Calculations on TeO(C6H4O2)(OH)3⁻ (aq) (octahedral, singlet, ligand bound by 2 phenolic O; ligand, in any protonation state: catecholate) with ωB97M-V/SMD//B3LYP-D4 with no outer waters yield a lowest Wiberg bond order from Te to the ligand's phenolic O of 0.48, a highest Wiberg bond order from Te to the ligand's phenolic O of 0.49, a Wiberg index of the tellurium–oxo bond of 0.95, a smallest Te–O(hydroxide) Wiberg bond index (WBI) of 0.56 and a WBI_max(Te–OH) of 0.58.